Simulation summary

1. rhombohedral CdHg₂Zn₂S₅ (R3m, no. 160), (112̄0) slab, t_film = 8.0 Å: HSE06 ionization potential (IP) 6.45 eV
2. monoclinic SrCF (C2/m, no. 12), (010) slab, t_film = 10.2 Å: LDA ionization potential (IP) 4.38 eV
3. trigonal Rb₃HCl₂ (P3̄m1, no. 164), (112̄0) slab, t_film = 9.0 Å: HSE12 ionization potential (IP) 4.66 eV
4. orthorhombic ordered Mg₀.₅Zn₀.₅Te (Pnma, no. 62), (100) slab, t_film = 11.2 Å: r2SCAN ionization potential (IP) 5.79 eV
5. orthorhombic bismuth oxysulfide (Pnnm, no. 58), (001) slab, t_film = 7.6 Å: LDA ionization potential (IP) 5.24 eV
6. monoclinic In₃GaN₂As₂ (Cm, no. 8), (010) slab, t_film = 7.7 Å: r2SCAN ionization potential (IP) 5.20 eV
7. In3AlSb4 (P3m1), (11-20) surface, 11.3 Å film: MS-B86bl ionization potential (IP) 4.70 eV
8. monoclinic ZrSn₃S₇Se (Pm, no. 6), two-dimensional structure, layer count 1: HSE06+D3 ionization potential (IP) 6.77 eV
9. monoclinic ordered PtS₀.₇₅Se₁.₂₅ (Pm, no. 6), two-dimensional structure, layer count 1: rVV10 (remark: doubtful) ionization potential (IP) 5.85 eV
10. monoclinic Cs₂Cd₂SPo₂ (C2/m, no. 12), (010) slab, t_film = 4.7 Å: r2SCAN ionization potential (IP) 4.70 eV
11. orthorhombic Rb₃AuSn₄ (Pmmn, no. 59), (100) slab, t_film = 10.6 Å: PBEsol ionization potential (IP) 3.02 eV
12. R-niobium pentoxide, (010) slab, t_film = 7.6 Å: HSE03 ionization potential (IP) 7.43 eV [experimental value: Nb2O5 (phase not stated): ionisation energy 7.79 eV]